Within DFT-HSE06, B on Si's site next to Zn on Si's site in diamond cubic Si (Fd-3m) (charge 0, spin 1/2, about Cs symmetry, nucleus: Si with 4 Si at 2.35 to 2.37 Å, 2.35 Å from the atom with the most spin, mean of 2 alike) (remark: the ground state is unsure; probably depends on the cell's size; the isotropic part lacks core polarization) is found to have an isotropic ²⁹Si hyperfine coupling a of -5.15 MHz and an axial ²⁹Si hyperfine coupling b (A∥ = a + 2b) of -5.17 MHz.